Calculated properties

## interstitial H in a Mo(110)/m-HfO2(010)/Mo(110) stack, 1.2 Å from the outermost electrode layer at interface 1, areal density 9.4×10¹³ cm⁻²
DFT-r2SCAN results
remark: one site in one model
number of electrons the electrode gains from the defect, from Bader analysis: -0.39
d_min of the H atom (bond to Mo): 1.87 Å
Bader effective charge of the H atom (negative = electrons gained): -0.55 e

## Ir(Me-amd)(CO) adsorbed on Ir(111), Me-amd: N,N'-dimethylacetamidinate
rev-vdW-DF2 results
net atoms-in-molecules (AIM) charge of the adsorbate: -0.29 e
ΔWF on adsorption, 1.03 nm² per adsorbate: -1.54 eV
maximum harmonic vibrational wavenumber of the adsorbate: 3058 1/cm

## gas-phase dissociative electron attachment e⁻ + Ta(NtBu)H → Ta(NtBu)⁻ + H
r2SCAN-D4//ωB97X-D3(BJ) results
remark: not checked against measurements; a ground state's spin is unsure; lacks the spin-orbit correction
thermodynamic threshold (T = 0 K): 2.18 eV

## clean Mo(110), reaction [C4H10N]* + MoCl5 → Cl* + [C4H10N]MoCl4* at a full inhibitor layer of butylamine (bound by BuNH2 → C4H10N* + ½ H2; 5.9 per nm²), less one molecule per cell,, A = 1.54 nm² per cell
rev-vdW-DF2//r2SCAN+rVV10 results
remark: not checked against measurements; its electronic state is in doubt
reaction energy before product desorption, relative to the separated reactants: -3.81 eV

## a-Al2O3 with an OH site density of 7.2 sites/nm², tetrakis(dimethylamido)zirconium adsorbed, at a gas pressure of 10 Pa, in a 1.11 nm² simulation cell
transition-state theory on ωB97M-V//r2SCAN+rVV10 results
remark: not checked against measurements; crowded by its periodic images; includes a surface proton's move; one patch of a glass that a learned potential made; the slab has a lower form
log10 of the equilibrium fractional coverage by the intact molecule at 250 °C, ignoring reactions: 0.0

## amorphous indium gallium zinc oxide with an atomic ratio of In:Ga:Zn = 3:1:2, In atom (bonded to 6 O at 2.12 to 2.26 Å), non-defective cell, melt-quench realization 2
DFT-r2SCAN results
remark: such values missed their lab check, which had only other elements; a learned potential made the glass
C_Q(¹¹⁵In): 115 MHz
asymmetry parameter of the nuclear quadrupole interaction: 0.78

## ScRh3Si7 (No. 167), r²SCAN geometry
r2SCAN + SOC + Boltzmann transport with a constant relaxation time results
remark: the same calculation in r2SCAN missed its lab check on Hall coefficients for a constant mean free path; the mean Hall coefficient's sign depends on the scattering that is assumed; so anisotropic that a polycrystal's value can lie far from the mean
low-field Hall coefficient R0 for H ∥ a at T = 295 K: 13.9 ×10⁻¹⁰ m³/C
low-field ordinary Hall coefficient RH at 295 K for B ∥ c: 1.63 ×10⁻¹⁰ m³/C
orientationally averaged weak-field ordinary Hall coefficient at 295 K: 9.81 ×10⁻¹⁰ m³/C

## the reaction Rh(CH3C(O)CHC(CH2)O)(acac)2* → Rh(acac)2* + CH3C(O)CHC(CH2)O* on Rh(111), acac: acetylacetonate
harmonic transition-state theory on RPBE//rev-vdW-DF2 results
lg(k_fwd/s⁻¹) at 200 °C: 8.7
lg(k_fwd/s⁻¹) at 300 °C: 9.8
lg(k_fwd/s⁻¹) at 400 °C: 10.5
log10 of the reverse rate coefficient in s⁻¹ per surface site at 300 °C, for unit coverages of the reacting species: 1.7